First-principles data

HfZr3CN3 [#156], P incorporated on the C sublattice (P_C), 1 out of 4
functional: rSCAN
remark: doubtful: it includes the strain energy of another functional's geometry
substitution energy: 1.13 eV

BiSbTe3, Se incorporated on the Te sublattice (Se_Te) (next to 2 Bi and 1 Sb) in a sheet, 1 out of 12
functional: PBEsol
substitution energy: -0.21 eV